The reaction [C2H3O2]* + Mo(NtBu)2(NMe2)2 → NMe2* + [C2H3O2]Mo(NtBu)2(NMe2) (Mo(NtBu)2(NMe2)2 = bis(tert-butylimido)bis(dimethylamido)molybdenum) at a full inhibitor layer of acetic acid (bound by AcOH + OH* → C2H3O2* + H2O; 3.4 per nm²), less one molecule per cell, on non-crystalline SiO<sub>2</sub> with 4.1 surface OH groups per square nanometer (1.45 nm² supercell) was studied in ωB97M-V//r2SCAN+rVV10 (remark: not checked against measurements; an unconfirmed saddle; one patch of a glass that a learned potential made; the slab has a lower form), where its TS energy relative to separated reactants equals -0.19 eV and its transition-state energy relative to the adsorbed state equals 0.87 eV.